Calculations on orthorhombic Al4FeY [Pmma] with DFT (PBEsol) yield a theoretical band gap of 0.00 eV. With r2SCAN meta-GGA, we obtain for the (10-10) surface of Ca3NiAl3Si2 [P-62m] (11.8 Å film) a surface energy of 1.12 J/m2. Calculations on a neutral Zn-on-Cu antisite (site 1 of 4) in Cu9ZnGa2 [P4/mmm] (48-atom cell, from the pure elements) with PET-OMAD-S (machine-learned potential) yield a defect formation energy of -0.11 eV. Calculations on a W_V center (site 4 of 4) in cubic RhV15 [Pm-3m] (1-in-30 replacement) with HSE06 hybrid DFT (remark: doubtful: the cells may differ in a second way, such as a distortion that only some of them made, so their differences needn't come from the stated change) yield a density of states within about 0.4 eV of the Fermi level of 0.970 states/eV per atom.